Computed values

| formula | symmetry | case | theory | result | lab value |
|---|---|---|---|---|---|
| CHfN3Zr3 | R3m, #160 | oxygen incorporated on the nitrogen sublattice (site 2 of 3), site fraction 1/12 | PBEsol | energy of substitution -1.58 eV | - |
| Al2Ga2InSb5 | Imm2, #44 | (100) surface plane, t_film = 6.7 Å | PBE | average nearest-neighbor distance 2.701 angstrom; film thickness (nucleus to nucleus) 5.190 angstrom; separation of the closest pair of atoms 2.666 angstrom | - |
| zircon-type O4VY | - | neutral vanadium antisite on the yttrium site, simulation box of 36 atoms | PBEsol | net spin magnetic moment per cell 2 μB | - |
| HfO4Zr | P2_1, #4 | (001) surface plane, t_film = 10.6 Å | HSE06@PBE | calculated min. direct gap 4.131 eV | - |
| GeP2Si | Cm, #8 | freestanding sheet, 1L nanosheet | PBE0@PBE | calculated min. direct gap 3.187 eV | - |
| Ti3O5 | Cmcm | (001) surface, 14.9 Å film | PBEsol | D(E) averaged from about 0.2 eV below to about 0.2 eV above E_F 0.498 states/eV per atom; largest on-site spin moment 0.000 μB | - |
| MnTi2O4 | Fd-3m | - | PBE | magnetic moment 0.48 μB per atom | - |
| FLi | - | (110) surface plane, t_film = 10.1 Å | rSCAN | electron affinity (EA) 0.72 eV | FLi (Fm-3m): electron affinity 1 eV (nanostructure, 15 nm nanocrystalline film on Si(001), not epitaxial, (e) |